First-principles data

CaCuZnGe<sub>2</sub> (I-4m2) by DFT (r2SCAN) => cell volume per atom 18.0 A^3/atom
Ca<sub>4</sub>AsI<sub>5</sub> (C2/m) by hybrid DFT (HSE06) => cell volume per atom 37.4 A^3/atom